First-principles data

At the HSE06 (partly with r2SCAN force constants) + T-matrix and Boltzmann transport level, an interstitial cobalt atom in 3C-CSi (defect conc. 1E20/cm3, q = +1, 2 unpaired e⁻, excl. free-carrier scattering) (remark: the same calculation in r2SCAN missed its lab check on dopants that give free carriers; the defect's scattering is probably a little low; leaves out scattering by the defect's spin or reorientation; may not be converged in the phonon mesh; from a small supercell, whose images affect the defect strongly) shows a phonon thermal conductivity degradation (T = 300 K) of 60 % and an additional thermal resistivity at 300 K of 2.8 m K/kW.

At the r2SCAN + T-matrix and Boltzmann transport level, C on Te's site in ZnTe (F-43m) (charge -2, no free-carrier scattering, 1e20 defects/cm³) (remark: this method missed its lab check on dopants that give free carriers; the defect's scattering is probably a little low) shows a phonon thermal conductivity degradation (T = 300 K) of 34 % and an additional thermal resistivity at 300 K of 29 m K/kW.

At the PBEsol (partly with r2SCAN force constants) + T-matrix and Boltzmann transport level, a barium atom occupying an indium lattice site in cubic In2O3 (In site with S6 symmetry, charge state -1, free-carrier scattering neglected, defect concentration 1 × 10²⁰ cm⁻³) (remark: the same calculation in r2SCAN missed its lab check on dopants that give free carriers; the defect's scattering is probably a little low; rough, as an atom is too loosely held to be harmonic) shows a phonon thermal conductivity degradation (T = 300 K) of 29 % and an additional thermal resistivity at 300 K of 31 m K/kW.